DFT results

Si, substitutional Sn impurity paired with an interstitial N atom, charge 0, spin 1/2, about Cs symmetry, nucleus: Si with 1 N at 1.76 Å, 3 Si at 2.32 to 2.65 Å and 1 Sn at 2.63 Å, 2.65 Å from the atom with the most spin by hybrid DFT (HSE06) (remark: sensitive to the k-mesh) -> net spin on the atom (in its Voronoi cell) 0.040 electrons, net s spin on the atom (in its PAW sphere) 0.004 electrons, net p spin on the atom (in its PAW sphere) 0.006 electrons, net d spin on the atom (in its PAW sphere) 0.005 electrons
monoclinic HfO2 [P21/c], Mo on Hf's site, charge -2, spin 1, about C1 symmetry, nucleus: Hf with 7 O at 1.99 to 2.28 Å, 3.93 Å from the atom with the most spin by hybrid DFT (HSE06) (remark: this charge is never the stable one) -> net spin on the atom (in its Voronoi cell) 0.007 electrons, net d spin on the atom (in its PAW sphere) 0.007 electrons
α-quartz SiO2, Si-site P, charge 0, spin 1/2, about C2 symmetry, nucleus: Si with 4 O at 1.60 to 1.63 Å, 3.06 Å from the atom with the most spin, mean of 2 alike by PBEsol on HSE06 geometries (remark: this charge is never the stable one) -> net spin on the atom (in its Voronoi cell) 0.002 electrons
β-SiC, Si interstitial, 3C polytype, charge +1, spin 1/2, about Cs symmetry, nucleus: C with 4 Si at 1.80 to 1.89 Å, 4.01 Å from the atom with the most spin by r2SCAN on HSE06 geometries (remark: this charge is never the stable one; the state is in doubt) -> net spin on the atom (in its Voronoi cell) 0.014 electrons
β-Si3N4 [#176], interstitial H atom paired with an interstitial O atom, charge 0, spin 1/2, about C1 symmetry, nucleus: Si with 4 N at 1.73 to 1.74 Å, 2.96 Å from the atom with the most spin by DD-PBE0 on HSE06 geometries (remark: this charge is never the stable one) -> net spin on the atom (in its Voronoi cell) -0.001 electrons
baddeleyite (ZrO2), Zr-site La, charge +2, spin 3/2, about C1 symmetry, nucleus: La with 7 O at 2.35 to 2.42 Å, part of the defect, 4.33 Å from the atom with the most spin by r2SCAN on HSE06 geometries (remark: a lower, rearranged state exists) -> net spin on the atom (in its Voronoi cell) 0.041 electrons
zinc-blende SiGe [F-43m], vacancy of Ge next to a vacancy of Si, an ordered alloy, charge -1, spin 1/2, about C1 symmetry, nucleus: Ge with 4 Si at 2.41 to 2.60 Å, 5.32 Å from the atom with the most spin by hybrid DFT (HSE06) (remark: the ground state is unsure; sensitive to the k-mesh) -> net spin on the atom (in its Voronoi cell) 0.032 electrons, net s spin on the atom (in its PAW sphere) 0.005 electrons, net p spin on the atom (in its PAW sphere) 0.014 electrons